## a-Si:H with 10 at.% H (H₁₂Si₁₀₈ model), reaction Si-H + H2S → Si-SH + H2 of one molecule with one Si-H bond, at one 1.5 Å bond picked for a low transition state, with the attacked Si bonded to 1 H and 3 Si, and the leaving H to 1 Si, with the molecule beside it, before it reacts
r2SCAN+rVV10 results
remark: a learned potential made the glass; other bonds change too
distance between the attacked Si and the leaving H: 1.49 Å
internuclear distance r between the attacked silicon and the sulfur of the attacking molecule: 3.97 Å
S(molecule)–H(transferred) distance: 1.36 Å
distance between the leaving H and the transferred H: 2.29 Å